cubic yttrium oxide, Ge–O complex (Ge_Y–O_i), charge +1, on the Y site with 6 O at 2.25 to 2.33 Å, atom: Y with 7 O at 2.18 to 2.69 Å, 2.7 Å from the defect by HSE06 ΔSCF on r2SCAN geometries (remark: such values missed their lab check, which had only other elements) => core-level Y 3d binding-energy shift (relative to the same site in the perfect crystal) 0.29 eV, core-level Y 3d binding-energy shift (relative to the mean over Y's sites in the perfect crystal) 0.27 eV